Computed values

rev-vdW-DF2 predicts that SiF3N(CH3)2 adsorbed on Mo/Si-terminated tetragonal MoSi2(110) (remark: this method missed its lab check) has an adsorption energy (negative if bound) of -0.73 eV and a formation energy (against CH4(g), NH3(g), SiH4(g), HF(g) and H2(g)) of -3.31 eV.
rev-vdW-DF2 gives Al(CH3)ClF on the Al/Ir-terminated (110) surface of IrAl (remark: this method missed its lab check) an adsorption energy (negative if bound) of -2.07 eV and a formation energy (against Al(s), CH4(g), HCl(g), HF(g) and H2(g)) of -3.86 eV.
rev-vdW-DF2 predicts that CH2CCHCCH adsorbed on Al-terminated RuAl(100) (remark: this method missed its lab check) has an adsorption energy (negative if bound) of -3.07 eV and a formation energy (against CH4(g) and H2(g)) of 6.30 eV.
rev-vdW-DF2//r2SCAN+rVV10 predicts that Hf(OiPr)4 adsorbed on α-cristobalite SiO2(101) with 2.4 OSiMe3 and 2.4 OH per nm² (molecular adsorption, coverage 0.61 nm⁻²) (remark: not checked against measurements; one of several forms of this termination; counts from the monomer, though the vapour can be largely dimers) has an adsorption energy (negative if bound) of -0.76 eV.
ωB97M-V//r2SCAN+rVV10 gives benzene adsorbed on bare Ge(100), with buckled dimers (p(2×2)) (coverage 0.78 per nm², intact) (remark: the same calculation in r2SCAN+rVV10 missed its lab check) an adsorption energy (negative if bound) of -0.87 eV.
ωB97M-V//r2SCAN+rVV10 predicts that HF-adsorbed fluorinated α-Al2O3(0001) slab with 5.1 terminal and 5.1 bridging F per nm² (molecular adsorption, coverage 0.73 nm⁻²) (remark: not checked against measurements; a bond of the surface opens) has an adsorption energy (negative if bound) of -0.80 eV.
ωB97M-V//r2SCAN+rVV10 predicts that Si2Cl6 on an unpassivated rutile SnO2(110) surface (molecular adsorption, coverage 0.78 nm⁻²) (remark: not checked against measurements; depends on the slab's thickness; at best metastable, as a reacted form is lower in r2SCAN+rVV10) has an adsorption energy (negative if bound) of -1.14 eV.
HSE06-D3//r2SCAN+rVV10 predicts that Zr(NMe2)4 adsorbed on amorphous Si3N4 with 4.3 NH2 and 4.3 NH per nm² (molecular adsorption, coverage 0.86 nm⁻²) (remark: not checked against measurements; partly dissociated, with a bond stretched by over 18%; one small patch, and a learned potential made the glass; the surface is metastable, as it has a lower form; a bond of the surface opens) has an adsorption energy (negative if bound) of -1.85 eV.
vdW-DF2 gives AlMe adsorbed on bare Cu(111) (molecular adsorption, coverage 1.14 nm⁻²) (remark: the same calculation in r2SCAN+rVV10 missed its lab check) an adsorption energy (negative if bound) of -2.04 eV.
r2SCAN+rVV10 gives Mo(CO)6 adsorbed on hydroxylated bixbyite Y2O3(111) with 3.1 × 10¹⁴ bridging OH per cm² (molecular adsorption, coverage 0.52 nm⁻²) (remark: not checked against measurements; a bond of the surface opens) an adsorption energy (negative if bound) of -1.60 eV.
r2SCAN+rVV10 predicts that Zr(NMe2)4 adsorbed on bare CoSi2(111), ending in a Si-Co-Si trilayer (molecular adsorption, coverage 0.91 nm⁻²) (remark: not checked against measurements) has an adsorption energy (negative if bound) of -4.20 eV.
rev-vdW-DF2//r2SCAN+rVV10 gives CoCp(CO)2 adsorbed on bare Si0.5Ge0.5(100), with buckled dimers (p(2×2)) (molecular adsorption, coverage 0.82 nm⁻²) (remark: the same calculation in r2SCAN+rVV10 missed its lab check; partly dissociated, with a bond stretched by over 18%; one random arrangement of the alloy) an adsorption energy (negative if bound) of -1.35 eV.
optB88-vdW//rev-vdW-DF2 predicts that adsorbed AlBrCl2 on Al-terminated Al3Ta(110) (remark: the same calculation in rev-vdW-DF2 missed its lab check) has an adsorption energy (negative if bound) of -2.35 eV and a formation energy (against Al(s), HBr(g), HCl(g) and H2(g)) of -5.62 eV.
vdW-DF2 predicts that NO on θ = 0.25 ML O (fcc hollows, 2×2) on Ir(111) (molecular adsorption, coverage 0.98 nm⁻²) (remark: not checked against measurements) has an adsorption energy (negative if bound) of -1.72 eV.
RPBE-D3//r2SCAN+rVV10 predicts that atomic F adsorbed on fluorinated anatase TiO2(001), with 4.7 terminal F per nm² (0.78 adsorbates per nm²) (remark: not checked against measurements; distant slab atoms move, so it may depend on the cell's size; the real surface's reconstruction is left out) has an adsorption energy (negative if bound) of -1.76 eV and an adsorption energy (against half a free F2 molecule) of -0.78 eV.
r2SCAN+rVV10 predicts that ClF3 adsorbed on the clean MgO(100) surface (molecular adsorption, coverage 0.71 nm⁻²) (remark: not checked against measurements; at best metastable, as a reacted form is lower in r2SCAN+rVV10) has an adsorption energy (negative if bound) of -1.93 eV.
r2SCAN+rVV10//rev-vdW-DF2 gives SiO adsorbate on Si-terminated RhSi(011) with the MnP structure (lattice axes b < a < c) (remark: the same calculation in rev-vdW-DF2 missed its lab check) an adsorption energy (negative if bound) of -3.37 eV and a formation energy (against H2O(g), SiH4(g) and H2(g)) of -1.61 eV.
rev-vdW-DF2 gives cod adsorbed on Si-terminated IrSi(011) (axes b < a < c) (cod: 1,5-cyclooctadiene) (remark: this method missed its lab check) an adsorption energy (negative if bound) of -1.87 eV and a formation energy (against CH4(g) and H2(g)) of 6.32 eV.
rev-vdW-DF2 gives BuSH adsorbed on bare NiSi(010), in the setting Pnma, whose b is the shortest axis (molecular adsorption, coverage 0.89 nm⁻²) (remark: not checked against measurements; may include a relaxation of the slab itself; the thin slab distorts; the surface is metastable, as it has a lower form; at best metastable, as a reacted form is lower in r2SCAN+rVV10) an adsorption energy (negative if bound) of -1.18 eV.
rev-vdW-DF2 predicts that H2S(ads) on clean Ni(111) (molecular adsorption, coverage 1.20 nm⁻²) (remark: the same calculation in r2SCAN+rVV10 missed its lab check; at best metastable, as a reacted form is lower in r2SCAN+rVV10) has an adsorption energy (negative if bound) of -0.81 eV.
r2SCAN+rVV10 predicts that CF3COOH adsorbed on TiN(111), with a full layer of O in the places of the next N, and H on one O in three (coverage 1.08 per nm², intact) (remark: not checked against measurements; an idealized termination) has an adsorption energy (negative if bound) of -1.08 eV.
rev-vdW-DF2 gives SiH3N(CH3)2 adsorbed on Ni-terminated δ-Ni2Si(100) (axes b < a < c) precovered with 1.3 iPr-amd per nm² (1.57 nm² cell, iPr-amd: N,N'-diisopropylacetamidinate) (remark: this method missed its lab check on clean surfaces; the surface itself rearranges; the layer rearranges into a higher form than its reference, and a lower one may exist) an adsorption energy (negative if bound) of -1.68 eV.
rev-vdW-DF2 predicts that H adatom on clean Co(0001) (1.19 adsorbates per nm²) (remark: the same calculation in r2SCAN+rVV10 missed its lab check) has an adsorption energy (negative if bound) of -2.94 eV and an adsorption energy (against half a free H2 molecule) of -0.51 eV.
ωB97M-V//r2SCAN+rVV10 gives Al(CH3)3 adsorbed on the bare GaP(110) surface (molecular adsorption, coverage 0.80 nm⁻²) (remark: the same calculation in r2SCAN+rVV10 missed its lab check; counts from the monomer, though the vapour can be largely dimers) an adsorption energy (negative if bound) of -1.38 eV.